formula	system	functional	remark	E_FS^seg, bulk CoSi interstitial site to CoSi fracture surface (negative if bound) [eV]
interstitial B at the coincidence interface of B20 CoSi(001) with N-terminated TiN(111)	one solute atom per 1.15 nm², matched at 6:15 surface cells, rotated by 0°, TiN strained by 1.5% and -2.4%	r2SCAN meta-GGA	not checked against measurements; an idealized interface, with no sites tried inside the TiN; r2SCAN probably overstates its magnetism; may not be fully relaxed; the host has moments that may be an artifact; the interface was relaxed in a higher electronic state	-1.87
interstitial N at the coincidence interface of B20 CoSi(001) with two sheets of graphene	one solute atom per 0.77 nm², matched at 4:15 surface cells, rotated by 15°, graphene strained by 0.8% and -3%	r2SCAN+rVV10	not checked against measurements; an idealized interface, with no sites tried inside the graphene; r2SCAN probably overstates its magnetism; may not be fully relaxed; the host has moments that may be an artifact; the interface was relaxed in a higher electronic state	-3.15